* tetragonal W2Mo5 (I4/mmm, no. 139), neutral vacant Mo site (next to 4 Mo and 4 W), 35 atoms/cell: DFT-r2SCAN average outward relaxation of the first-neighbor shell around the defect -0.019 Å, displacement d_max of the most displaced host atom 0.030 Å
* orthorhombic Co3Pt5 (Cmmm, no. 65), neutral vacant Co site (next to 4 Co and 8 Pt), 32 atoms/cell: DFT-r2SCAN average outward relaxation of the first-neighbor shell around the defect -0.010 Å, displacement d_max of the most displaced host atom 0.028 Å
* monoclinic Sc4GaAl2N7 (Cm, no. 8), neutral vacant N site (site 3 of 7), 28 atoms/cell: DFT-r2SCAN average outward relaxation of the first-neighbor shell around the defect 0.082 Å, displacement d_max of the most displaced host atom 0.243 Å
* orthorhombic FeNi5B6 (Amm2, no. 38), neutral Fe-on-Ni antisite defect (site 2 of 3), 36 atoms/cell: DFT-r2SCAN average outward relaxation of the first-neighbor shell around the defect -0.011 Å, displacement d_max of the most displaced host atom 0.025 Å
* tetragonal MnPd14Ga (P4/mmm, no. 123), neutral vacant Pd site (site 5 of 5), 32 atoms/cell: DFT-r2SCAN average outward relaxation of the first-neighbor shell around the defect -0.049 Å, displacement d_max of the most displaced host atom 0.115 Å
* tetragonal VSiSb (P4/nmm, no. 129), neutral Si-on-Sb antisite defect, 24 atoms/cell: DFT-r2SCAN average outward relaxation of the first-neighbor shell around the defect -0.031 Å, displacement d_max of the most displaced host atom 0.075 Å
* tetragonal ordered HfIrCoIn0.5Ga0.5 (P-4m2, no. 115), neutral Ir-on-Hf antisite defect (site 1 of 2), 32 atoms/cell: DFT-PBEsol average outward relaxation of the first-neighbor shell around the defect -0.059 Å, displacement d_max of the most displaced host atom 0.081 Å
* monoclinic Y3Cu4Si2 (C2/m, no. 12), neutral vacant Cu site (next to 1 Cu and 2 Si), 27 atoms/cell: DFT-r2SCAN average outward relaxation of the first-neighbor shell around the defect 0.066 Å, displacement d_max of the most displaced host atom 0.131 Å
* cubic Cs3TeO4F (P-43m, no. 215), neutral vacant Te site, 36 atoms/cell: DFT-HSE06 average outward relaxation of the first-neighbor shell around the defect -0.540 Å, displacement d_max of the most displaced host atom 0.540 Å
* cubic Mg3AuN (Pm-3m, no. 221), neutral vacant N site, 40 atoms/cell: DFT-r2SCAN average outward relaxation of the first-neighbor shell around the defect 0.051 Å, displacement d_max of the most displaced host atom 0.091 Å
* tetragonal MgSc2Al9 (P4/mmm, no. 123), neutral vacant Sc site, 48 atoms/cell: DFT-r2SCAN average outward relaxation of the first-neighbor shell around the defect -0.077 Å, displacement d_max of the most displaced host atom 0.082 Å
* tetragonal YMn2Ga2C (P4/mmm, no. 123), neutral vacant Ga site, 24 atoms/cell: DFT-r2SCAN average outward relaxation of the first-neighbor shell around the defect -0.026 Å, displacement d_max of the most displaced host atom 0.165 Å
* TaWIr6 (P4/mmm), neutral Ir-on-Ta antisite, 32-atom cell: DFT-r2SCAN average outward relaxation of the first-neighbor shell around the defect -0.001 Å, displacement d_max of the most displaced host atom 0.014 Å
* tetragonal ordered K0.5Na0.5LiS (P4mm, no. 99), neutral vacant Li site, 24 atoms/cell: DFT-r2SCAN average outward relaxation of the first-neighbor shell around the defect 0.090 Å, displacement d_max of the most displaced host atom 0.287 Å
* monoclinic Mo2Ir3Co3 (Pm, no. 6), neutral Ir-on-Co antisite defect (site 1 of 3), 32 atoms/cell: DFT-r2SCAN average outward relaxation of the first-neighbor shell around the defect 0.029 Å, displacement d_max of the most displaced host atom 0.046 Å
* Ni6In2N (Fm-3m), neutral In vacancy, 36-atom cell: DFT-r2SCAN average outward relaxation of the first-neighbor shell around the defect -0.037 Å, displacement d_max of the most displaced host atom 0.093 Å
* rhombohedral MgZn6O7 (R3m, no. 160), neutral vacant Zn site (site 5 of 6), 42 atoms/cell: DFT-r2SCAN average outward relaxation of the first-neighbor shell around the defect 0.232 Å, displacement d_max of the most displaced host atom 0.255 Å
* trigonal Mg3Y3PdCuAl (P3, no. 143), neutral vacant Y site, 27 atoms/cell: DFT-r2SCAN average outward relaxation of the first-neighbor shell around the defect -0.098 Å, displacement d_max of the most displaced host atom 0.454 Å
* monoclinic ordered Sn0.5Ge0.5Te (Pm, no. 6), neutral vacant Te site (site 4 of 4), 32 atoms/cell: DFT-PBEsol average outward relaxation of the first-neighbor shell around the defect -0.613 Å, displacement d_max of the most displaced host atom 3.316 Å
* trigonal Ba3MgTaNbO9 (P3m1, no. 156), neutral vacant Ba site (site 1 of 3), 30 atoms/cell: DFT-r2SCAN average outward relaxation of the first-neighbor shell around the defect 0.030 Å, displacement d_max of the most displaced host atom 0.173 Å
* PdAgS4 (P2/c), neutral Pd vacancy, 24-atom cell: DFT-r2SCAN (remark: doubtful: the cell's symmetry or starting geometry may have kept it from a lower structure) average outward relaxation of the first-neighbor shell around the defect -0.062 Å, displacement d_max of the most displaced host atom 0.524 Å
* CeCr2CSi2 (P4/mmm), neutral C-on-Si antisite, 24-atom cell: DFT-r2SCAN average outward relaxation of the first-neighbor shell around the defect -0.050 Å, displacement d_max of the most displaced host atom 0.111 Å
* MgHgZn3Te5 (Cm), neutral Mg-on-Zn antisite (site 3 of 3), 30-atom cell: DFT-r2SCAN average outward relaxation of the first-neighbor shell around the defect 0.107 Å, displacement d_max of the most displaced host atom 0.128 Å
* cubic strontium nickelate, neutral vacant Ni site, 40 atoms/cell: DFT-r2SCAN average outward relaxation of the first-neighbor shell around the defect 0.167 Å, displacement d_max of the most displaced host atom 0.167 Å